Crystal & Symmetry & System & Theory & Mean outward shift of the defect site's first shell of neighbours [Å] & Largest shift of a host atom [Å] \\
\hline
Li2HgSiSe4 & I-42m & neutral Se vacancy, 32-atom cell & r²SCAN & -0.015 & 0.592 \\
SnGe3Si10 & R3m & V_Ge^{×} center (site 1 of 3), 42 atoms per supercell & r²SCAN & -0.303 & 0.633 \\